When Fe2Ta (Fd-3m) is calculated with DFT-r2SCAN (remark: not an altermagnet), the transport spin polarization for the optimal current direction is 0.00 %, the maximum altermagnetic splitting ΔE_max is 0.00 eV and the average altermagnetic spin splitting is 0.000 eV. When BiBaLi (P6_3/mmc) is calculated with r2SCAN+rVV10, the volumetric mass density is 5.92 g/cm3 and the E_coh per atom is 3.16 eV atom⁻¹. We ran DFT-r2SCAN on Sn2AuSiAs3 (Pc) and found that its volumetric mass density is 6.71 g/cm3, its energy relative to competing phases is 74 meV atom⁻¹, its E_coh per atom is 3.36 eV atom⁻¹ and its electronic density of states at the Fermi level N(E_F) is 0.24 per eV per atom. When Ru2WO6 (P21/c) is calculated with DFT-r2SCAN, the heat of formation is -1.60 eV atom⁻¹. In the lab, InSb (zincblende, F-43m) shows a bulk modulus of 47.4 GPa. When wurtzite InSb (P63mc) is calculated with the RPA on the bulk modulus (on r2SCAN's orbitals), the random phase approximation (RPA) bulk modulus B is 48 GPa. When Sc3Se3S (Cm) is calculated with r2SCAN+rVV10, the volumetric mass density is 4.25 g/cm3, the energy relative to competing phases is 41 meV atom⁻¹, the E_coh per atom is 5.41 eV atom⁻¹ and the electronic density of states at the Fermi level N(E_F) is 0.44 per eV per atom. We ran DFT-r2SCAN on Zn3CuO3 (Pmm2) and found that its heat of formation is -1.36 eV atom⁻¹. We ran r2SCAN+rVV10 on NbO4SeF (Pca2_1) and found that its volumetric mass density is 4.36 g/cm3, its energy relative to competing phases is -14 meV atom⁻¹ and its E_coh per atom is 5.22 eV atom⁻¹.